Crystal; Symmetry; Case; Theory; Remark; Magnetization M [μB per atom]
Co2 Ge1; P-62m; -; DFT-LDA; -; 0.58
ScFeCr2O6; R3; -; LAK; not the ground state; 1.10
Pt2 S2 Se4 V1; P3m1; collinear AFM, moments changing sign from one (0001) plane to the next; rev-vdW-DF2; -; 0.00
Li14Mn2O9; P-3; +2% biaxial strain in the (0001) plane; HISS; -; 0.40
As2 Np1; P4/nmm; -; GGA-PBEsol; -; 0.99
Br5 Rb2 V1; I4mm; -2.4% strain applied along the [001] axis; mBEEF; -; 0.25
Fe1 Ni1 Se1; P-3m1; in the unit cell of FeNiTe; rev-vdW-DF2; -; 0.96
ordered MnClBr0.5I0.5; Cm; magnetic configuration: parallel; r2SCAN+rVV10; -; 1.67
Cr2 La1 Si2; I4/mmm; -; GGA-PBEsol; -; 0.00
Mn3 Sn1; Pm-3n; in the unit cell of V3Sn; DFT-LDA; -; 1.17
Co6 Ni1 Ru1; Pmm2; -; GGA-PBEsol; -; 1.18
WMoRuCo3; R3m; -; r²SCAN; -; 0.89
C7 Cr3 Ta4; R3; up-up-down magnetic order; GGA-PBEsol; -; 0.11
tau-MnAl; P4/mmm; -; TPSS; -; 1.17
Ag2 Ba1 Mn1 Se4; I222; -; MS1; -; 0.41
hexagonal MnFeGe; -; -; optB88-vdW; -; 1.29